Simulation summary

Compound; System; Functional; Remark; Transition level above valence band of amorphous HfO2 (+1/-1) [eV]
near-interface N_O in an a-HfO2/a-SiO2 stack; distance to interface 1 = 0.7 Å, in a-HfO2, nearest neighbors 1 × Hf, 1 × Si; HISS; "one site in one model; the same calculation in HSE06 missed its lab check"; 2.15